Simulation summary

Q: What does PBE0-D3(BJ)//ωB97X-D3(BJ) give for the loss of H⁻ from W(O)H on gas-phase electron attachment to leave neutral WO (remark: not checked against measurements; a ground state's spin is unsure)?
A: The thermochemical threshold E_th(0 K) is 2.28 eV.

Q: What does PBE0-D3(BJ)//ωB97X-D3(BJ) give for the gas-phase dissociative ionization e⁻ + ZnCl(dmp) → Zn(dmp) + Cl⁺ + 2 e⁻ (dmp: 3-dimethylaminopropyl) (remark: not checked against measurements)?
A: The thermochemical threshold E_th(0 K) is 17.83 eV.

Task: estimate the CCSD(T)//ωB97X-D3(BJ) result for the gas-phase ion-pair formation e⁻ + SiH2Et → SiHEt⁺ + H⁻ + e⁻ (remark: not checked against measurements).
Answer: thermochemical threshold E_th(0 K) 10.28 eV

Task: estimate the B2GP-PLYP-D3(BJ)//ωB97X-D3(BJ) result for electron-impact ion-pair formation from gas-phase VOBr giving VO⁺ and Br⁻ (remark: not checked against measurements).
Answer: thermochemical threshold E_th(0 K) 7.84 eV

Q: What does r²SCAN-D4//ωB97X-D3(BJ) give for the dissociative (e,2e) ionization of gas-phase Mo(NH2)4 to NH2⁺ and neutral Mo(NH2)3 (remark: not checked against measurements)?
A: The thermochemical threshold E_th(0 K) is 13.90 eV.

Task: estimate the B2GP-PLYP-D3(BJ)//ωB97X-D3(BJ) result for the gas-phase dissociative ionization e⁻ + CrOCl2 → CrOCl⁺ + Cl + 2 e⁻ (remark: not checked against measurements; spin-contaminated; a ground state's spin is unsure).
Answer: thermochemical threshold E_th(0 K) 13.14 eV

Q: What does CCSD(T)//ωB97X-D3(BJ) give for the gas-phase dissociative electron attachment e⁻ + Si(nBu)Cl2 → SiCl2 + nBu⁻ (remark: not checked against measurements)?
A: The thermochemical threshold E_th(0 K) is 1.90 eV.

Q: What does CCSD(T)//ωB97X-D3(BJ) give for the P(SH)2⁺ + SH + 2e⁻ channel in electron ionization of gas-phase P(SH)3 (remark: not checked against measurements)?
A: The thermochemical threshold E_th(0 K) is 9.94 eV.

Task: estimate the PBE0-D3(BJ)//ωB97X-D3(BJ) result for the gas-phase dissociative ionization e⁻ + Co(CO)2(NO)(CNMe) → Co(CO)2(NO)⁺ + CNMe + 2 e⁻ (CNMe: methyl isocyanide) (remark: not checked against measurements).
Answer: thermochemical threshold E_th(0 K) 9.18 eV

Q: What does CCSD(T)//ωB97X-D3(BJ) give for dissociative electron ionisation of an isolated ScOBr molecule giving neutral ScBr, O⁺ and 2 outgoing electrons (remark: not checked against measurements; a large triples correction; a ground state's spin is unsure)?
A: The thermochemical threshold E_th(0 K) is 20.84 eV.

Q: What does ωB97M-V//ωB97X-D3(BJ) give for the gas-phase dissociative ionization e⁻ + SnMe3(OH) → SnMe2(OH) + CH3⁺ + 2 e⁻ (remark: not checked against measurements)?
A: The thermochemical threshold E_th(0 K) is 12.67 eV.

Q: What does CCSD(T)//ωB97X-D3(BJ) give for the gas-phase ion-pair formation e⁻ + In(Me-amd) → In⁺ + Me-amd⁻ + e⁻ (Me-amd: N,N'-dimethylacetamidinato) (remark: not checked against measurements)?
A: The thermochemical threshold E_th(0 K) is 7.31 eV.

Q: What does PBE0-D3(BJ)//ωB97X-D3(BJ) give for dissociative electron attachment to gas-phase GeH(SiH3) producing GeH⁻ and SiH3 (remark: not checked against measurements)?
A: The thermochemical threshold E_th(0 K) is 1.19 eV.

Task: estimate the r²SCAN-D4//ωB97X-D3(BJ) result for the gas-phase dissociative electron attachment e⁻ + PtBr2(CO)2 → PtBr2(CO)⁻ + CO (remark: not checked against measurements).
Answer: thermochemical threshold E_th(0 K) -1.29 eV

Q: What does PBE0-D3(BJ)//ωB97X-D3(BJ) give for the gas-phase dissociative ionization e⁻ + SnMeEt → SnEt + CH3⁺ + 2 e⁻ (remark: not checked against measurements)?
A: The thermochemical threshold E_th(0 K) is 12.30 eV.

Task: estimate the CCSD(T)//ωB97X-D3(BJ) result for the gas-phase dissociative electron attachment e⁻ + Si(NHtBu) → Si + NHtBu⁻ (remark: not checked against measurements).
Answer: thermochemical threshold E_th(0 K) 3.36 eV